Computed values

Crystal & Space group & System & Theory & Remark & Result \\
\hline
methylated amorphous SiO$_{2}$ with 2.8 × 10¹⁴ Si-CH$_{3}$/cm² and 1.4 × 10¹⁴ OH/cm² (SiOCH model) & - & tricarbonyl(trimethylenemethane)ruthenium adsorbed on a full inhibitor layer of tris(dimethylamino)(methyl)silane (bound by SiMe(NMe2)3 + H* → SiC5H15N2* + C2H7N; 0.7 per nm²), 1.45 nm² cell, gas at 10 Pa & transition-state theory on optB88-vdW//r2SCAN+rVV10 & not checked against measurements; one patch of a glass that a learned potential made; the slab may have a lower form; with estimated vibrations & lg θ$_{eq}$ for molecular adsorption at 250 °C, with no reactions considered -7.0 \\
c-In$_{2}$O$_{3}$ & - & magnesium–vacancy defect pair (MgIn–VO), charge +1, on the In site with 6 O at 2.13 to 2.23 Å & r2SCAN & - & mean Bader charge per atom for 2 In atoms lying 3.3 Å from the defect center 1.86 e; Q_O (Bader, single atom at r = 3.4 Å from the defect centre) -1.27 e; Q_In (Bader, single atom at r = 3.6 Å from the defect centre) 1.92 e; Q_O (Bader, single atom at r = 3.6 Å from the defect centre) -1.27 e; Q_O (Bader, single atom at r = 3.7 Å from the defect centre) -1.27 e; Q_O (Bader, single atom at r = 3.8 Å from the defect centre) -1.27 e \\
gas-phase dissociation GeMe(OH) → Ge(OH) + CH3 & - & - & B2GP-PLYP-D3(BJ)//ωB97X-D3(BJ) & not checked against measurements & bond dissociation energy D_0 2.74 eV \\
clean ruthenium (0001) surface & - & reaction Hf(OtBu)4 → Hf(OtBu)3* + OtBu* (Hf(OtBu)4 = tetrakis(tert-butoxo)hafnium) at a full inhibitor layer of bis(dimethylamino)dimethylsilane (bound by SiMe2(NMe2)2 → SiC6H17N2* + ½ H2; 1.9 per nm²), less one molecule per cell,, 1.57 nm² cell & r2SCAN+rVV10 & - & transition-state Hf–O distance (reacting atoms) 3.27 angstrom; transition-state O–Ru distance (reacting atoms) 2.14 angstrom \\
the gas-phase reaction Pt(CO)4 → Pt(CO)3 + CO & - & - & a collision-limit estimate on CCSD(T)//PBE0-D3(BJ) & not checked against measurements; at the collision or kT/h limit & upper-bound log10 k(p→∞) at 200 °C, with k in s⁻¹ 13.0; upper-bound log10 k(p→∞) at 300 °C, with k in s⁻¹ 13.1; upper-bound log10 k(p→∞) at 400 °C, with k in s⁻¹ 13.1 \\
outward diffusion of N at the Rh(111) surface & - & the most weakly bound atom of an adsorbed layer of 5.3 N atoms/nm² (3 per cell), with the others left on the surface, from its most stable site up to 2.15 Å deep to that on the surface & rev-vdW-DF2 & not checked against measurements & overall classical barrier height (ZPE excluded) 0.58 eV; zero-point energy correction to the barrier -0.03 eV; preexponential factor A at 300 °C 8.9e+12 s⁻¹ \\
cubic BN & - & substitutional antimony on the boron site (SbB), neutral & PBEsol (partly with r2SCAN force constants) + T-matrix and Boltzmann transport & the same calculation in r2SCAN missed its lab check; rough, as it's largely extrapolated to long waves; from a small supercell, whose images affect the defect strongly & lattice part of the thermal conductivity at 300 K with 1 × 10²¹ defects per cm³ 57.9 W/(m K) \\
the reaction SiCl2CH3* → SiClCH3* + Cl* on Ir(111) & - & - & rev-vdW-DF2 & this method missed its lab check & E$_{TS}$ − E$_{IS}$, with the adsorbed reactant as initial state 0.28 eV \\
cubic RhSi & P2$_{1}$3 & unsupported (111) film with a thickness of 1.08 nm, made, 16 atomic layers, unlike faces with the top one Rh-terminated and cut 0.81 Å above the next Si layer, 300 K, current along [1-21] & r2SCAN & not checked against measurements & ballistic conductance per unit width G/W 2.90 G₀/nm; conductance per unit cross-section in the ballistic limit 0.208 ×10¹⁵ S/m²; ballistic G/A as a fraction of the bulk value 2.10; bulk-normalized conductivity (CRTA, same τ as bulk) 0.999 \\
amorphous Ga-Zn oxide (Ga:Zn = 1:5) & - & O atom (bonded to 1 Ga and 3 Zn; 3.48 Å from the defect) at an O vacancy (charge 0; the missing O was bonded to 4 Zn; nearest metals Zn at 1.5 Å, Zn at 1.6 Å, Zn at 2.3 Å, Zn at 2.4 Å and Zn at 3.6 Å) & r2SCAN & such values missed their lab check; a learned potential made the glass & ¹⁷O QCC (C_Q) 3.61 MHz; asymmetry parameter of the nuclear quadrupole interaction 0.25 \\
cubic Cu & Fm$\bar{3}$m & A-type step on the (111) surface, unreconstructed, one layer high, from the vicinal (335) surface with terraces 8.0 Å wide & PBEsol & such dipoles came out smaller than the few measured ones & step-induced dipole moment μ per edge repeat (μ > 0 lowers the work function) 0.126 D \\
the gas-phase dissociation Ge(NCO)4 → Ge(NCO)3 + NCO & - & - & ωB97M-V//ωB97X-D3(BJ) & not checked against measurements & bond dissociation energy D_0 4.09 eV \\